Calculated properties

thermal ALD of rhodium films on Rh(111) from RhH(PF3)4, with O3 as the second reactant (doses: 10 Pa for 2 s then 100 Pa for 10 s, with 5 s purges) was studied in a mean-field microkinetic model on rev-vdW-DF2 (worse than guessing on published processes) (remark: this model missed its lab check; self-limited growth, with solid RhO2 favoured; the precursor alone deposits more if its residues can form a compound; not yet steady; growth that counts as self-limited may still rise with the dose), where its net Rh growth per cycle at 200 °C equals 0.43 atoms/nm².